DFT results

At the HSE06 on r2SCAN geometries level, an O atom (bonded to 3 In and 1 Zn; 3.14 Å from the defect) at an O vacancy holding one H (charge -1; as H on metal; the missing O was bonded to 1 In, 1 Ga and 1 Zn; nearest metals Zn at 1.6 Å, In at 2.0 Å, Ga at 2.5 Å, Zn at 3.1 Å and Zn at 3.5 Å) in amorphous InGaZnO4 (cooled at 270 K/ps) (remark: such values missed their lab check; a learned potential made the glass; it may ionize in a larger cell; metals trap two of the electrons, and in HSE06 such forms are almost never as stable as charge +1; includes a lasting rearrangement of the glass) shows a nuclear quadrupole coupling constant C_Q of ¹⁷O of 1.36 MHz.